{"compound": "amorphous Ga-Zn-O with Ga:Zn = 1:1", "system": "nearest metal to an H on metal at an O vacancy holding one H (charge +1)", "method": "HSE06 ΔSCF on r2SCAN geometries", "remark": "not checked against measurements; a learned potential made the glass; some sites include a lasting rearrangement of the glass", "intersite spread in the chemical shift of the Zn 2p photoelectron binding energy (1σ, restricted to the 10 sites where that atom is Zn) [eV]": 0.24}
{"compound": "(Zn, Zr)-codoped w-Al0.75Sc0.25N with Zn on 8.33% and Zr on 8.33% of cation sites", "system": "0 GPa, one Al28Sc12Zr4Zn4N48 quasirandom supercell, spatially uniform +P to −P switching through P6_3/mmc", "method": "HSE06 on r2SCAN+rVV10 geometries", "calculated E_gap (at the transition state) [eV]": 2.48}
{"compound": "amorphous In-Zn-O with In:Zn = 1:2", "system": "O atom (bonded to 1 In and 3 Zn at 1.94 to 2.16 Å), non-defective cell, melt-quench realization 3", "method": "LAK on r2SCAN geometries", "remark": "such values missed their lab check; a learned potential made the glass", "electric quadrupole coupling constant C_Q of the O-17 nucleus [MHz]": -1.08}
{"compound": "reaction SiH3CH3* → SiH2CH3* + H* on Si-terminated PtSi(011) (axes b < a < c) precovered with 4.4 PF3 per nm²", "system": "1.58 nm² surface supercell", "method": "harmonic transition-state theory on rev-vdW-DF2", "remark": "this method missed its lab check on clean surfaces' barriers; the layer has a lower arrangement that the search missed; counts from the reactant's rearranged layer; the search may have missed a lower arrangement of the layer; any barrier to entering the layer is left out", "common logarithm of the reaction probability per surface collision from the gas phase at 300 °C, layer blocking not included": -6.4}
{"compound": "reaction C2H6* → 2 CH3* on Al-terminated D023-ZrAl3(110)", "method": "harmonic transition-state theory on RPBE//rev-vdW-DF2", "log10(kf/s⁻¹) at 200 °C": -17.1, "log10(kf/s⁻¹) at 300 °C": -12.1, "log10(kf/s⁻¹) at 400 °C": -8.5, "log10 of the backward rate constant in site⁻¹ s⁻¹ at 300 °C and unit coverages": -11.5, "base-10 logarithm of the reactive sticking coefficient at 300 °C": -26.6}
{"compound": "cubic Co", "space_group": "Fm-3m", "system": "isolated [110] nanowire with a diameter of 0.87 nm, made, 14 atoms per period", "method": "RPBE on rescaled PBEsol geometries", "remark": "this method missed its lab check on elements' work functions", "work function [eV]": 4.29}
{"compound": "H-terminated Si(100)-(2×1) (one H per dimer atom)", "system": "etch step (*Si)2(*SiH)Si• + COF2(g) → (*Si)2(*SiH)SiF + COF(g) (the dangling bond taking F from COF2), 1.18 nm² supercell", "method": "HSE06-D3(BJ)//r2SCAN+rVV10", "remark": "its k-points omit Γ, so the gap may be too wide", "vacuum-referenced energy of the slab's lowest unoccupied state after reaction and desorption of any volatile product [eV]": -3.61}
{"compound": "rutile SnO2", "space_group": "P42/mnm", "system": "C on O's site, net spin 1 μB at charge +5 and 0 μB at charge +4, in a metastable form at charge +5", "method": "r²SCAN", "remark": "it has rearranged away from the named sites; one charge is never the lowest (negative U); the same atoms are lower as another defect; an unsure charge correction; one charge would lose its carrier to a band; from an extrapolated curve; such values missed their lab check", "reorganization energy in charge state +5, from the optimized geometry of charge state +4 [eV]": 1.53, "S (q = +5, from the q = +4 geometry)": 58}